Computed values

N impurity at the bcc-Mo Σ19(116)[11̄0] STGB, most favorable segregation site, 1 solute per 0.61 nm²
functional: r2SCAN
minimum N-Mo distance from the solute: 2.08 Å
net Bader charge of the N solute: -1.50 e
N solute Voronoi volume: 10.2 Å^3